Calculated properties

OH-terminated α-cristobalite SiO2(101) with 4.9 single Si-OH groups per nm², band of the Si-O stretch of O bonded to Ir and Si (mixed with the rock of CH2 bonded to two C; 2 modes per cell) at the reacting site after the step O-H* + Ir(EtCp)(cod) → O-Ir(cod)* + EtCpH (cod = 1,5-cyclooctadiene), cell covering 1.6 square nanometres
functional: rev-vdW-DF2
remark: the product may have lower forms
mean length of the stretching bonds: 1.607 Å